Crystal; Symmetry; expt.; Functional; Remark; Result
LiAg₂NbSeS₃; Cm, No. 8; -; PET-OMat-S (machine-learned potential); -; "polycrystalline transverse sound velocity 1.655 km s⁻¹; θ_D^el 179.6 K"
InSbSe₂Te; Cm, No. 8; -; HLE17; -; computed E_g 0.58 eV
Au₃NbSe₂Te₂; Cmm2, No. 35; -; HSE06; -; "polycrystalline transverse sound velocity 1.518 km s⁻¹; θ_D^el 162.1 K"
AgInSb; Fmmm, No. 69; -; r2SCAN; doubtful: it relaxed to a cell whose proportions differ from the given one's by over 8%; computed E_g 0.00 eV
PdAg7; Fm-3m; -; PBEsol; without LO-TO splitting; ω_max(Γ) 188 1/cm
SnI₂; R3̄m, No. 166; SnI2 (C2/m): band gap = 2.4 eV; GW (G0W0 from PBE); -; computed E_g 2.64 eV
Mg3AgCu2; P-3m1; -; HSE06; -; N(E) within ~0.2 eV of E_F 0.258 states/eV per atom
Y4NS3; Cmmm; -; MACE-MPA-0 (machine-learned potential); without LO-TO splitting; ω_max(Γ) 335 1/cm